Computed values

With ωB97M-V/C-PCM//B3LYP-D4, we obtain for the aqueous cleavage of the Si-B bond of SiH2(OH)-BH3⁻ (a cluster model of boron-doped silicon) by HF2⁻ (3 further explicit waters, etchant at 1 mol/L, direct path with no adduct) (remark: this method missed its lab check; continuum solvation is poor at so high a charge) a Gibbs energy of the reactant complex relative to the separated reactants (25 °C) of 27.4 kJ/mol, a Gibbs energy of the first transition state relative to the separated reactants (H transfer, 25 °C) of 122.9 kJ/mol, a Gibbs energy of the intermediate relative to the separated reactants (with the bond whole, 25 °C) of 59.1 kJ/mol, a Gibbs energy of the second transition state relative to the separated reactants (Si-F forms and Si-B breaks, 25 °C) of 63.1 kJ/mol and a Gibbs energy of the product complex relative to the separated reactants (25 °C) of -93.0 kJ/mol.